HSE12s run on triclinic Cs₃RbTlBr₅ (P1, No. 1) finished: vt (polycrystal) = 1.197 km s⁻¹, θD^el = 111.2 K
LDA run on tetragonal Mg₄Mn₄Si₃Ge (I4mm, No. 107) (remark: not the ground state) finished: D(E) averaged from about 0.4 eV below to about 0.4 eV above EF = 0.601 states/eV per atom, spin polarisation near the Fermi level = -5.30 %, highest spin magnetic moment among all atomic sites = 1.583 μB
r2SCAN+D3(BJ) run on rhombohedral MgHg₄S₄Se (R3m, No. 160), +1.6% (0001) biaxial strain, out-of-plane dimension fixed finished: strain energy per atom = 5.342 meV/atom, mean in-plane stress (negative in compression) = 2.022 GPa
N12-SX run on cubic FrCsAgScCl₆ (F4̄3m, No. 216) finished: theoretical min. direct gap = 4.765 eV
LDA run on tetragonal RbAgSe (P4/nmm, No. 129) (remark: doubtful: it includes the strain energy of another functional's geometry) finished: heat of formation = -0.61 eV atom⁻¹
MACE-MPA-0 (machine-learned potential) run on tetragonal ditantalum silicide (I4/mcm, No. 140), +2.4% uniaxial deformation along [100], cell otherwise fixed finished: strain energy per atom = 11.20 meV/atom, uniaxial normal stress (compression negative) = 9.033 GPa
rVV10 run on rhombohedral HfSnPtSe₆ (R3, No. 146) finished: heat of formation = -0.58 eV atom⁻¹
HSE06 run on HfCdZn4 (P4/mmm) finished: D(E) averaged from about 0.2 eV below to about 0.2 eV above EF = 0.202 states/eV per atom
HSEsol run on rhombohedral ordered Cd₀.₇₅Zn₀.₂₅Se (R3m, No. 160) finished: theoretical min. direct gap = 1.505 eV
HSE06 run on orthorhombic Ta₂NbWRu₂ (Cmmm, No. 65), uniaxial [001] strain of -3% (remark: without LO-TO splitting) finished: ω_max(Γ) = 252 cm⁻¹
r2SCAN run on tetragonal NbSi₂C₃ (I4̄m2, No. 119) (remark: doubtful) finished: electrical resistivity at 300 K = 136.7 μΩ-cm
HSE06 run on tetragonal AgInSiTe₄ (I4̄, No. 82) finished: theoretical bandgap energy = 1.87 eV
HSE06 run on cubic ordered Ba₀.₅Sr₀.₅Si₂ (F4̄3m, No. 216), at the lattice parameters of BaSrAl₄ finished: theoretical min. direct gap = 1.081 eV
r2SCAN+D3(BJ) run on hexagonal WNbS₂Se₂ (P6̄m2, No. 187) finished: D(E) averaged from about 0.2 eV below to about 0.2 eV above EF = 0.436 states/eV per atom
r2SCAN run on wurtzite cadmium monoxide, uniaxial [11̄00] strain of -1% finished: strain energy per atom = 0.272 meV/atom, uniaxial normal stress (compression negative) = -0.419 GPa
AM05 run on orthorhombic BaYAgS₂Se (Cmcm, No. 63) (remark: doubtful: it includes the strain energy of another functional's geometry) finished: heat of formation = -1.67 eV atom⁻¹